First-principles data

* potassium in place of an hafnium atom in amorphous Hf41Si11N48, site-averaged: RPBE on r²SCAN geometries (remark: not checked against measurements; a learned potential made the glass; some hops differ from the host atom's; sites were chosen for an easy hop of the host's atom) E_bind to an adjacent Hf vacancy (> 0 for attraction) 0.40 eV
* platinum in place of an hafnium atom in amorphous Hf41Si11N48, site-averaged: RPBE on r²SCAN geometries (remark: not checked against measurements; a learned potential made the glass; some hops differ from the host atom's; some hops don't start from their lowest state; sites were chosen for an easy hop of the host's atom) E_bind to an adjacent Hf vacancy (> 0 for attraction) -0.78 eV